{"formula": "SiHF* dissociation to SiH* + F* at the (111) surface of platinum", "xc": "RPBE//rev-vdW-DF2", "remark": "not checked against measurements", "ΔE of reaction with adsorbates at infinite separation [eV]": 1.69}
{"formula": "bixbyite In₂O₃", "case": "substitutional mercury on the indium site (Hg_{In}), on the In site with 6 O neighbours at a mean 2.19 Å, net spin 1 μB at charge 0 and 0 μB at charge -1", "xc": "HSE06 + one-dimensional multiphonon theory", "remark": "other routes probably dominate; such values missed their lab check badly, and real capture can be far faster", "direct multiphonon electron capture cross-section at 300 K, charge state 0 [cm²]": 4.5e-20, "direct multiphonon electron capture cross-section at 150 K, charge state 0 [cm²]": 6.7e-20, "direct multiphonon electron capture cross-section at 450 K, charge state 0 [cm²]": 3.4e-20, "electron capture coefficient Cn at 300 K by direct multiphonon capture, initial charge state 0 [cm³/s]": 1.1e-12, "activation energy of the electron capture cross-section near 300 K, charge state 0 [eV]": -0.02}
{"formula": "bond-breaking step CH₃CH₂OH* → CH₃CHOH* + hydrogen adatom on rhodium (111) with a preadsorbed PF₃ density of 3.0 nm⁻²", "case": "1.01 nm² cell", "xc": "harmonic transition-state theory on r2SCAN+rVV10//rev-vdW-DF2", "remark": "the same calculation in rev-vdW-DF2 missed its lab check on clean surfaces' barriers; the slab's lower magnetic state isn't used", "base-10 logarithm of the forward reaction rate constant in s⁻¹ at 200 °C": 7.6, "base-10 logarithm of the forward reaction rate constant in s⁻¹ at 300 °C": 8.5, "base-10 logarithm of the forward reaction rate constant in s⁻¹ at 400 °C": 9.2, "300 °C reverse rate constant per site at unit coverages, log10(k/s⁻¹)": 5.8}
{"formula": "gas-phase insertion Ni(tmeda)Cl2 + SiCl2 → Ni(SiCl3)(tmeda)Cl", "case": "tmeda: tetramethylethylenediamine", "xc": "ωB97X-D3(BJ)", "remark": "a ground state's spin is unsure", "Ni···Cl separation in the product after cleavage of this bond [Å]": 3.82, "Mayer's bond order for the ruptured nickel-chlorine bond in the reaction product": 0.03, "newly formed Ni–Si bond distance in the product [Å]": 2.34, "Mayer bond index for the Ni-Si bond formed in the product": 0.89, "newly formed Si–Cl bond distance in the product [Å]": 2.10, "Mayer bond index for the Si-Cl bond formed in the product": 1.02}
{"formula": "ordered Hf₀.₅Zr₀.₅O₂", "sg": "Pc", "case": "nitrogen in an interstitial position (Nᵢ), net spin 0 μB at charge +3 and 1 μB at charge +2, in a metastable form at charge +3", "xc": "r2SCAN", "remark": "a lower electronic state was found; such values missed their lab check", "full width at half maximum of the emission band at 0 K for electron capture at charge +3 [eV]": 0.51}
{"formula": "NH₃-promoted aqueous hydrolysis of the Si-Si bond of SiH₂F-SiH₃ (Si cluster model)", "case": "3 further explicit waters, etchant at 1 mol/L, an alternative to the lowest path found, associative path", "xc": "LC-ωPBE-D3(BJ)/SMD//B3LYP-D4", "remark": "this method missed its lab check", "largest free energy barrier at 25 °C measured from the reactants or any preceding minimum [kJ/mol]": 60.4}
{"formula": "Si2N2O", "sg": "Cmc21", "case": "B migration by the interstitial mechanism, path: the lowest for long-range travel along one line, charge +3", "xc": "PBEsol", "remark": "a rival form or path lies close; not checked against measurements", "migration volume (positive if pressure raises the barrier) [Å3]": -2.7, "slope of migration energy vs. tensile biaxial strain in the (001) plane [meV/%]": -76, "dE_m/dε (uniaxial stress ∥ [100], tensile ε > 0) [meV/%]": -112}
{"formula": "sphalerite ZnTe", "case": "substitutional iron on the zinc site (Fe_{Zn}), neutral, 4 unpaired electrons", "xc": "r2SCAN", "Fe self-force constant along the softest principal axis [eV/Å²]": 6.4, "middle eigenvalue of the on-site force-constant matrix of Fe [eV/Å²]": 6.4, "largest eigenvalue of the on-site force-constant matrix of Fe [eV/Å²]": 6.5}